formula & symmetry & theory & remark & total-energy difference E − E_C2/c [meV atom⁻¹] \\
\hline
AsS & Fm-3m & PBEsol+D3(BJ) & doubtful: it includes the strain energy of another functional's geometry & 59.98 \\
silver antimony disulfide & I4_1/amd & PET-OMat-S (machine-learned potential) & - & 75.11 \\
KAlTe2 & P4_2/m & r2SCAN+D3(BJ) & doubtful: it includes the strain energy of another functional's geometry & 76.00 \\